First-principles data

Crystal & Space group & Functional & Result \\
\hline
BaAlSbSe$_{4}$ & #11 & r²SCAN+rVV10 & elastic tensor component C$_{44}$ 10.9 GPa; elastic tensor component C$_{55}$ 21.4 GPa; elastic tensor component C$_{66}$ 7.1 GPa; elastic tensor component C$_{15}$ -9.2 GPa; elastic tensor component C$_{25}$ 0.7 GPa; elastic tensor component C$_{35}$ 7.6 GPa \\
Mg5Ag2Ga12 & C2/m & DFT (r2SCAN) & d$_{NN}$(Ga–Ga) 2.53 angstrom; nearest-neighbour bond length d(Ag–Ga) 2.65 angstrom; nearest-neighbour bond length d(Mg–Ga) 2.80 angstrom \\
Ca$_{2}$Rh$_{4}$ZnSb$_{3}$ & #115 & DFT (r2SCAN) & interband contribution to ε$_{2}$ at 3 eV 7.5; interband contribution to ε$_{2}$ at 5 eV 5.7 \\
Cs$_{2}$CaVBr$_{6}$ & #166 & r²SCAN+U+rVV10 & highest spin moment in any atom-centred sphere 2.58 μ_B \\
TiV$_{2}$Si$_{6}$ & #21 & DFT (r2SCAN) & interband contribution to ε$_{2}$ at 3 eV 15; interband contribution to ε$_{2}$ at 5 eV 25 \\
C11H14N2O3 & P1 & r²SCAN + spin-orbit coupling & spin-splitting energy ΔE (VB) 0.00 meV; spin-orbit-induced spin splitting in the conduction band 0.00 meV \\
Ba$_{12}$Pd$_{5}$Ag & #12 & r²SCAN+rVV10 & average QTAIM charge of Ba 0.80 e; average QTAIM charge of Pd -1.65 e; average QTAIM charge of Ag -1.37 e \\
BaSrNCl & #166 & DFT (r2SCAN) & non-SOC r2SCAN band gap 1.68 eV \\